DFT results

r2SCAN+rVV10 predicts that CuMnInSe₃ [Cm] has an energy of formation of -0.64 eV per atom. r2SCAN gives ordered W₀.₂₅Mo₀.₇₅ [Pm3̄n] a density of 12.28 g/cm³, an energy above competing phases of 105 meV/atom, a cohesive energy of 6.11 eV/atom and a states at Fermi level of 0.45 per eV per atom. r2SCAN gives ZnBeO₂ [Pna2₁] a density of 4.91 g/cm³, an energy above competing phases of 27 meV/atom and a cohesive energy of 5.02 eV/atom. r2SCAN predicts that MgAgIn2 [I4/mmm] has an energy of formation of -0.10 eV per atom. r2SCAN predicts that the (01-12) surface of LiRuF6 [R-3] has a surface energy of 0.15 J/m². r2SCAN+rVV10 gives the Sr₂CaWO₆(111̄) surface [P2₁/c] a surface energy of 1.30 J/m². r2SCAN+rVV10 predicts that GdFeO3-type bismuth manganese trioxide has a mean ε2 of the transitions between bands from 800 to 2500 nm of 4.8, a mean absorption of a small sphere in water from 700 to 1350 nm of 12.9 μm² per μm³ and a mean absorption of a small sphere in water from 400 to 700 nm of 4.8 μm² per μm³. r2SCAN+rVV10 predicts that BiCuTe₂ [Pnma] has a static permittivity of 34.9. G0W0 with spin-orbit coupling predicts that zinc-blende beryllium polonide has a calculated band gap of 1.89 eV. r2SCAN+rVV10 gives AgCd₂InSe₄ [I4̄2m] an electrons' distance to the next band at their edge of 2.35 eV, a holes' least distance to the next band, among the states near their edge of 0.03 eV, a hole mass in the lightest direction of 0.53 mₑ, a hole mass in the heaviest direction of 0.80 mₑ, a distance from the holes' edge to the other spin's of 0.00 eV and a holes' distance to the next band at their edge of 0.11 eV. r2SCAN+D4 predicts that BiGeTe₃ [P3̄1m] has a lattice thermal conductivity in its best direction at 300 K by the Boltzmann equation in r2SCAN of 2.69 W/(m K). r2SCAN predicts that AgSbTe [C2/m] has a bulk modulus of 26 GPa. r2SCAN gives the SrAuAs(101̄3) surface [P6₃/mmc] a work function of 2.80 eV. r2SCAN gives M-gadolinium orthotantalate a shear modulus of 73 GPa and a Young's modulus of 190 GPa. the Bethe-Salpeter equation (on r2SCAN's bands) gives LiNbO3-type ZnGeO3 [R3c] a binding energy of the lowest singlet exciton by the Bethe-Salpeter equation of 0.199 eV, a height of the lowest singlet exciton above the lowest triplet of 16.0 meV and a separation of the lowest singlet from the first that isn't dark of 0.000 meV. HSE06 with independent particles gives PbTi₂O₆ [P3̄1m] an electronic permittivity by independent particles on HSE06's bands of 5.35 and an absorption coefficient at 193 nm on HSE06's bands of 97.39 per μm.